According to DFT (PBEsol), TiGeO4 in Cmmm (remark: without LO-TO splitting) has a top zone-centre optical mode of 808 cm^-1.
At the DFT (PBEsol) level, Hg2Cd2SeTe3 in Fmm2 (remark: without LO-TO splitting) shows a top zone-centre optical mode of 175 cm^-1.
According to hybrid DFT (HSE06), SrCaPt2Cd in Imm2 (remark: without LO-TO splitting) has a top zone-centre optical mode of 178 cm^-1.
At the hybrid DFT (HSE06) level, YV2Sn2 in I4/mmm (cell parameters taken from YV2Ge2) (remark: without LO-TO splitting) shows a top zone-centre optical mode of 369 cm^-1.
At the DFT (PBEsol) level, VRuCoSi3 in R3m (remark: without LO-TO splitting) shows a top zone-centre optical mode of 367 cm^-1.
At the MACE-MPA-0 (machine-learned potential) level, CaCdZn2Te4 in R3m (remark: without LO-TO splitting) shows a top zone-centre optical mode of 214 cm^-1.
At the PET-MAD-S 1.6 (machine-learned potential) level, HfZrTi2N2 in Pm (remark: without LO-TO splitting) shows a top zone-centre optical mode of 567 cm^-1.
According to AM05, Li2ScGaSe4 in I-4 (remark: without LO-TO splitting) has a top zone-centre optical mode of 329 cm^-1.